Calculated properties

When cubic AuV (Pm-3m) is calculated with TM, the E<sub>f</sub> is 0.2 eV atom⁻¹.
We ran optB88-vdW on SrCu2GeSb2 (P-3m1) (+2% biaxial strain in the (0001) plane, other dimensions held) and found that its calculated energy band gap is 0.0 eV.
We ran MACE-MPA-0 (machine-learned potential) on Ti5Cu6Al (Immm) (remark: without LO-TO splitting) and found that its maximum zone-center phonon frequency (no LO-TO splitting) is 292 cm-1.
We ran PBEsol on cubic PdFe<sub>4</sub>Hf (F-43m) and found that its net magnetization is 1.3 μ_B/atom.